Computed values

When hexagonal SiC [P6₃mc] (4H phase, isotropic in-plane tensile strain in (11-20), relaxed along the plane normal) is calculated with PBEsol, the mean in-plane true stress (at 0.8% biaxial strain) is 4.30 GPa, the mean in-plane true stress (at 2% biaxial strain) is 10.4 GPa, the mean in-plane true stress (at 4% biaxial strain) is 19.5 GPa, the mean in-plane true stress (at 6% biaxial strain) is 27.2 GPa, the mean in-plane true stress (at 8% biaxial strain) is 33.5 GPa and the mean in-plane true stress (at 10% biaxial strain) is 38.4 GPa. When cubic TiN [Fm-3m] (biaxial tension, ε_xx = ε_yy, σ_zz = 0, z ⊥ (110)) is calculated with RPBE (remark: past the first instability in r2SCAN), the mean in-plane true stress (at 10% biaxial strain) is 38.4 GPa, the mean in-plane true stress (at 12% biaxial strain) is 42.8 GPa, the mean in-plane true stress (at 14% biaxial strain) is 46.4 GPa, the mean in-plane true stress (at 16% biaxial strain) is 49.1 GPa, the mean in-plane true stress (at 18% biaxial strain) is 51.1 GPa and the mean in-plane true stress (at 20% biaxial strain) is 52.5 GPa.